formula, space group, system, theory, remark, result
Al2SrTe4 (100), "I422, no. 97", thickness t = 16.4 Å, HSE06 hybrid DFT, -, ionisation energy 6.1 eV
W4STe7, "P1, no. 1", "tantalum atom occupying a tungsten lattice site (site 1 of 4), 1 out of 8", DFT-LDA, doubtful: it includes the strain energy of another functional's geometry, substitution energy -0.8 eV
Ni3Fr2S4 (110), "Fmmm, no. 69", thickness t = 5.1 Å, DFT (PBEsol), -, surface energy 0.7 J/m^2
IrCo14Ni, P4/mmm, -, DFT (PBEsol), -, DOS within ~0.4 eV of EF 1.221 states/eV per atom; spin polarisation of the electronic states near the Fermi level -48.27 %; highest spin magnetic moment among all atomic sites 1.768 μB
G-phase Al16Co7Ti6, -, "nickel atom occupying a cobalt lattice site (site 1 of 2), 1 out of 7", DFT (PBEsol), -, DOS within ~0.4 eV of EF 0.662 states/eV per atom
Pt7Cu, Fm-3m, -, vdW-DF2, -, DOS within ~0.4 eV of EF 1.156 states/eV per atom
In2HfO5, -, "(001) film, about 11 Å thick (on the ordered crystal's own axes), with Ga for the outermost In", TASK, -, ionisation energy 7.0 eV
Cd2Ca4AsPSb2, "Cm, no. 8", -, DFT (PBEsol), -, formation energy per atom -0.9 eV per atom